According to r2SCAN, the (10-11) surface of NiMnSe2 (P-3m1) (ending in half a plane of Ni over Se) has a mean of the two principal surface stresses (tension positive) of 0.1 N/m. At the r²SCAN with HSE06 band edges level, a missing sulfur atom in DyPS₄ (I4₁/acd) (on the 32g position, fractional coordinates 0.09, 0.11, 0.0) (remark: further charges may be stable) shows a ZPL of the conduction-band-to-defect transition (initial charge state +1) of 2.15 eV, a lattice reorganization energy λ (e⁻ capture, initial q = +1) of 0.97 eV, an average phonon energy for electron capture in charge state +1 of 39 meV, a lower bound on the HR factor for electron capture at charge +1 of 25.0, a classical ΔE_b for nonradiative electron capture at charge +1 of 0.35 eV and a vertical emission energy for radiative electron capture by the +1 state of 1.18 eV. According to HSE06, F on O's site in SrWON2 (P1) (site 1a at 0.49 0.0 0.04) (remark: further charges may be stable) has an ε(1-/1+) − E_v of 1.35 eV and an E_c − ε(1-/1+) of 0.05 eV. At the r2SCAN level, the (001) surface of MgTaN₂ (I4₁/amd) (terminated by MgTaN₂ over MgTaN₂) shows an E_vac − E_F of 2.63 eV. At the r²SCAN+rVV10 level, the (10-11) surface of Ca9Bi3N2 (P-3m1) (ending in Ca6N2 over Ca and, on the other side, ending in Ca over CaBi3) shows a mean surface excess energy per unit area of 0.64 J/m² and a tensile surface stress averaged over both faces and all in-plane directions of 1.2 N/m. At the r²SCAN with HSE06 band edges level, N on Zn's site in orthorhombic ZnGeN2 (Pna21) shows an ε(2+/3+) − E_v of 0.27 eV, an E_c − ε(2+/3+) of 2.98 eV, an ε(1+/2+) − E_v of 0.80 eV, an E_c − ε(1+/2+) of 2.45 eV, an ε(0/1+) − E_v of 1.68 eV and a donor ionization energy (0/1+) of 1.58 eV. At the r2SCAN level, the (10-11) surface of PdVS2 (P-6m2) (ending in V over S) shows an E_vac − E_F of 3.95 eV. At the r²SCAN+rVV10 with HSE06 band edges level, a hydrogen interstitial in TaI₂Cl₃ (P1̄) shows a ZPL energy for hole capture by the 0 charge state of 1.46 eV, a relaxation energy for hole capture in charge state 0 of 0.37 eV, a mean phonon energy E_ph for capture of a hole by the 0 charge state of 40 meV, a classical activation energy for non-radiative capture of a hole by the defect with charge 0 of 0.81 eV, a luminescence band maximum for radiative capture of a hole by the defect with charge 0 of 1.09 eV and a FWHM at room temperature of the luminescence from hole capture by a centre of charge 0 of 0.36 eV. At the HSE06 level, a native tellurium interstitial in NaPrTe₂ (Fd3̄m) (remark: 4f levels left out) shows an ε(0/2+) − E_v of 0.41 eV and an E_c − ε(0/2+) of 1.21 eV. At the r²SCAN+U level, the (112̄0) surface of FeAlF₆ (R3̄) (terminated by F over F, F and FeAl) shows an E − E_VBM of occupied surface states of 1.62 eV and a mean of the two principal surface stresses (tension positive) of -0.2 N/m. At the r²SCAN+rVV10 level, the (011) surface of C₅H₆O₆U (P2₁/c) (terminated by half a layer of O over H) shows a surface energy σ of 0.53 J/m². According to DD-RSH-CAM, a native hafnium interstitial in Hf₃ZrO₈ (P1̄) has an ε(3+/4+) − E_v of 3.99 eV, an E_c − ε(3+/4+) of 2.59 eV, an ε(2+/3+) − E_v of 4.69 eV, an E_c − ε(2+/3+) of 1.88 eV, an ε(1+/2+) − E_v of 4.94 eV and an E_c − ε(1+/2+) of 1.64 eV. According to HSE06, the (110) surface of KMgPO₄·H₂O (Pmn2₁) (terminated by H over O and O, from the bulk band edges) has a valence band maximum below the vacuum level of 7.08 eV. According to HSE06, the (121) surface of BeCdSn₂P₄ (I4̄) (terminated by half a layer of P over Sn, from the bulk band edges) has an E_vac − E_CBM of 3.91 eV. According to r²SCAN with HSE06 band edges, a missing gallium atom in CdGa₄P₄S (R3m) (Wyckoff position 3a at (0, 0, 0.59), chemical potentials most favourable to the defect) (remark: further charges may be stable) has a formation energy for E_F in the middle of the band gap of 2.21 eV. At the r2SCAN level, Ag₂HgSiS₄ (Pmn2₁) shows a ΔE_hull of 0.0 meV atom⁻¹, an energy of cohesion of 3.26 eV per atom, a mass density of 5.31 g/cm³ and a ΔH_f (incl. SOC) of -0.427 eV per atom.